C$_5$H$_2$Br$_2$S$_3$ (P2$_1$/c); r²SCAN + SOC; r2SCAN band gap with spin-orbit coupling: 2.87 eV
In$_3$PS$_3$ (Pmn2$_1$); r²SCAN+rVV10; In–S nearest-neighbor distance: 2.40 Å; In–P nearest-neighbor distance: 2.51 Å
Co$_3$Sn$_4$ (C2/m), recoil-free γ-ray resonance absorption by tin-119; r2SCAN; average isomer shift relative to CaSnO$_3$ or SnO$_2$: 1.94 mm/s
NiTi$_2$Zn$_2$ (P4/nmm); r2SCAN; Ti 3d projected DOS at the Fermi level (states/eV per Ti atom): 0.77; Ni 3d projected DOS at the Fermi level (states/eV per Ni atom): 0.44; Zn 3d projected DOS at the Fermi level (states/eV per Zn atom): 0.011